ordered TiIn$_{0.5}$Ga$_{0.5}$ in P4/mmm, #123, W at the Ti position, substituted fraction x = 1/16 by r2SCAN+SOC => density of states within about 0.4 eV of the Fermi level 0.630 states/eV per atom
CaFAt in P4/nmm, #129, two-dimensional crystal, 3 layers thick by HSE06+D3 => electron affinity 2.34 eV